Simulation summary

Task: estimate the r2SCAN+SOC result for a neutral H interstitial in LaPdGa (P-6m2) (36-atom cell).
Answer: density of states within about 0.4 eV of the Fermi level 0.691 states/eV per atom

Task: estimate the HSE06 result for neutral vanadium on the Ti site in Zr$_2$Ti$_2$VC$_5$ (R$\bar{3}$m) (40-atom host supercell).
Answer: density of states within about 0.4 eV of the Fermi level 0.187 states/eV per atom

Task: estimate the BEEF-vdW result for the $\mathrm{C_{P}}$ defect (9-fold site) in MgCo$_6$P$_4$ (P$\bar{6}$m2) (site fraction 1/12).
Answer: density of states within about 0.4 eV of the Fermi level 0.614 states/eV per atom

Task: estimate the PBEsol result for the $\mathrm{O_{i}}^{0}$ defect in Pd$_3$SbO$_8$ (R$\bar{3}$m) (24-atom host supercell).
Answer: density of states within about 0.4 eV of the Fermi level 0.435 states/eV per atom

Q: What does LDA give for Sr3Ag8In3 (C2/m)?
A: The density of states within about 0.4 eV of the Fermi level is 0.445 states/eV per atom.

Task: estimate the r2SCAN+SOC result for the $\mathrm{W_{Ta}}^{0}$ defect (site 1 of 3) in Ta$_3$NbW$_2$Ru$_2$ (Pmm2) (32-atom host supercell).
Answer: density of states within about 0.4 eV of the Fermi level 0.516 states/eV per atom

Task: estimate the HSE06 result for LiScZrCoCu$_2$Al$_3$ (Pm).
Answer: density of states within about 0.4 eV of the Fermi level 0.517 states/eV per atom

Task: estimate the PBEsol result for GdNi$_2$O$_4$ (I4$_1$/a).
Answer: density of states within about 0.4 eV of the Fermi level 0.615 states/eV per atom, spin polarisation near the Fermi level -43.03 % and largest spin moment on one atom 6.871 μB

Q: What does HISS give for Li$_2$WPd$_9$ (P4/mmm)?
A: The density of states within about 0.4 eV of the Fermi level is 0.440 states/eV per atom.

Task: estimate the PBEsol result for the $\mathrm{V_{Ag}}^{0}$ defect in PtAu$_4$Ag (Cmc2$_1$) (36-atom host supercell).
Answer: density of states within about 0.4 eV of the Fermi level 0.370 states/eV per atom

Task: estimate the r2SCAN result for the $\mathrm{Zn_{i}}^{0}$ defect in BaSrZn$_2$ (R3m) (28-atom host supercell).
Answer: density of states within about 0.4 eV of the Fermi level 0.903 states/eV per atom

Task: estimate the HLE17 result for a neutral Nb-on-Mo antisite in TiMo2NbC4 (P-1) (32-atom cell).
Answer: density of states within about 0.4 eV of the Fermi level 0.364 states/eV per atom